Compound	Space group	System	Theory	Remark	Result
Cu3AsSe2S2	C2	holes in the valence band	r2SCAN with spin–orbit coupling	The undoped crystal's own electrons and holes change the coefficient by 10 μV/K or more up to 10²¹ per cm³ at 300 K, up to 10²¹ at 600 K and up to 10²¹ at 900 K, and the second set's often at heavier doping and lower temperature too. Those values hang on the overlap, and on giving electrons and holes the same relaxation time. r2SCAN can close a real gap. HSE06 gives these bands a gap of 0.21 eV	highest power factor over relaxation time (300 K) 7.8 ×10¹⁰ W/(m K² s); highest power factor over relaxation time (600 K) 25 ×10¹⁰ W/(m K² s); highest power factor over relaxation time (900 K) 38 ×10¹⁰ W/(m K² s)
BeNaSb	P6_3/mmc	at T = 600 K	r2SCAN	-	frequency below which heat is carried (50%) 79 cm-1; frequency below which heat is carried (90%) 146 cm-1
copper bismuthate	I4cm	-	r2SCAN and HSE06	-	strongest infrared line 486 cm-1; strongest infrared line's intensity 1999 km/mol; total infrared intensity 5015 km/mol; highest polar longitudinal frequency 644 cm-1
ordered In0.5Al0.5P	I-42d	phosphorus 2p core state, reference: CoP, in space group 62	r2SCAN	-	binding energy from the valence band top 127.38 eV; binding energy shift -2.12 eV; initial state part of the shift -2.67 eV; screening part of the shift 0.55 eV
BaFe2P2	I4/mmm	-	r2SCAN	In frozen waves, with the same functional and other k-points, the mode nearest to the one at 169 cm⁻¹ lies at 196, so that frequency is doubtful	percent change of axes for 1 percent of volume (a) 0.31; percent change of axes for 1 percent of volume (c) 0.39
ordered AgIn0.5Al0.5O2	P-3m1	holes in the valence band	r2SCAN with spin–orbit coupling	The undoped crystal's own electrons and holes change the coefficient by 10 μV/K or more up to 10¹⁸ per cm³ at 900 K, and the second set's often at heavier doping and lower temperature too. Those values hang on the gap, and on giving electrons and holes the same relaxation time. r2SCAN usually makes a gap too narrow. HSE06 gives these bands a gap of 2.03 eV	Seebeck coefficient at 600 K (doping 1e+18 per cm³) 831 μV/K; Seebeck coefficient at 600 K (doping 1e+19 per cm³) 633 μV/K; Seebeck coefficient at 600 K (doping 1e+20 per cm³) 434 μV/K; Seebeck coefficient at 600 K (doping 1e+21 per cm³) 234 μV/K
Mg4BaSi3	P4/mmm	-	r2SCAN	-	percent change of axes for 1 percent of volume (a) 0.33; percent change of axes for 1 percent of volume (c) 0.35
MgEuH4	Cmc2_1	-	HSE06	-	electronic permittivity 4.68; refractive index 2.16; birefringence 0.055; reflectance below the gap 0.135; electronic polarisability 9.23 Å³ per formula unit
InPdYb	P-62m	-	r2SCAN	-	volume 21.8 Å³ per atom
ordered Mg0.5Zn0.5SiP2	I-4	holes in the valence band	r2SCAN with spin–orbit coupling	-	Seebeck coefficient at 600 K (doping 1e+18 per cm³) 658 μV/K; Seebeck coefficient at 600 K (doping 1e+19 per cm³) 461 μV/K; Seebeck coefficient at 600 K (doping 1e+20 per cm³) 279 μV/K; Seebeck coefficient at 600 K (doping 1e+21 per cm³) 135 μV/K
AgAsSeO6	P312	electrons	HSE06 with spin–orbit coupling	-	Seebeck coefficient at 300 K (doping 1e+18 per cm³) -375 μV/K; Seebeck coefficient at 300 K (doping 1e+19 per cm³) -188 μV/K; Seebeck coefficient at 300 K (doping 1e+20 per cm³) -56 μV/K
Y3LaS6	P2_1/m	CB electrons	r2SCAN with spin–orbit coupling	-	Seebeck coefficient at 600 K (doping 1e+18 per cm³) -554 μV/K; Seebeck coefficient at 600 K (doping 1e+19 per cm³) -357 μV/K; Seebeck coefficient at 600 K (doping 1e+20 per cm³) -168 μV/K; Seebeck coefficient at 600 K (doping 1e+21 per cm³) -38 μV/K
Co2ErB2	I4/mmm	-	r2SCAN	-	resistivity rise at 300 K 0.43 % per K; resistivity at 77 K 1.3 μΩ cm; resistivity of 8nm wire along best of three axes at 300 K 21 μΩ cm; current weighted mean free path at 300 K 12 nm; Drude lifetime at 300 K 19 fs; electronic thermal conductivity by Wiedemann Franz at 300 K 59 W/(m K)
RhCoAsO6	P-31c	-	r2SCAN+U	-	mean on site force constant (Co) 131 N/m; mean on site force constant (Rh) 629 N/m; mean on site force constant (As) 416 N/m; mean on site force constant (O) 243 N/m
ZrCu2F8	I222	-	r2SCAN and HSE06	-	highest polar longitudinal frequency 620 cm-1
CaHfGeO5	C2/c	-	r2SCAN	has imaginary modes	electronic permittivity 3.53; ionic permittivity 18.0; refractive index 1.88; birefringence 0.060; reflectance below the gap 0.093; electronic polarisability 11.6 Å³ per formula unit
Sn3MgTe4	P4/mmm	-	r2SCAN+rVV10	-	rms displacement along one axis at 0 K (Mg) 0.079 Å; rms displacement along one axis at 0 K (Sn) 0.046 Å; rms displacement along one axis at 0 K (Te) 0.042 Å
CuAu-ordered GaAs0.5P0.5	-	holes in the valence band	r2SCAN with spin–orbit coupling	-	highest power factor over relaxation time (300 K) 10 ×10¹⁰ W/(m K² s); highest power factor over relaxation time (600 K) 35 ×10¹⁰ W/(m K² s); highest power factor over relaxation time (900 K) 67 ×10¹⁰ W/(m K² s)
PbZnCa	P6_3mc	holes in the valence band	HSE06 with spin–orbit coupling	-	Seebeck coefficient at 900 K (doping 1e+18 per cm³) -55 μV/K; Seebeck coefficient at 900 K (doping 1e+19 per cm³) -55 μV/K; Seebeck coefficient at 900 K (doping 1e+20 per cm³) -50 μV/K; Seebeck coefficient at 900 K (doping 1e+21 per cm³) 26 μV/K
CuDy3GeS7	P6_3	-	r2SCAN	signs depend on the cell's orientation	Pockels coefficient (r33) 0.99 pm/V; Pockels coefficient (r13) -0.72 pm/V; Pockels coefficient (r51) 0.04 pm/V; Pockels coefficient (r41) -0.04 pm/V
NiZrGe half-Heusler	-	-	HSE06 with spin–orbit coupling	-	undoped Seebeck coefficient (600 K) -177 μV/K; undoped Seebeck coefficient (900 K) -131 μV/K
SiSeS	P2_1/c	at T = 300 K	r2SCAN+rVV10	-	median free path (heat carriers) 21 nm; median speed (heat carriers) 1.9 km/s; median lifetime (heat carriers) 11 ps
U2Na2SiO8F2	I4_1/amd	holes in the valence band	r2SCAN with spin–orbit coupling	-	highest power factor over relaxation time (300 K) 4.9 ×10¹⁰ W/(m K² s); highest power factor over relaxation time (600 K) 8.6 ×10¹⁰ W/(m K² s); highest power factor over relaxation time (900 K) 9.9 ×10¹⁰ W/(m K² s)
InBa2O3Br	P4/nmm	-	r2SCAN	-	rms displacement along one axis at 298 K (Ba) 0.096 Å; rms displacement along one axis at 298 K (In) 0.075 Å; rms displacement along one axis at 298 K (O) 0.119 Å; rms displacement along one axis at 298 K (Br) 0.113 Å